Computed values

AuIn₂Sb₂ (C2/c)
functional: r²SCAN
remark: doubtful: it includes the strain energy of another functional's geometry
formation energy: -0.07 eV per atom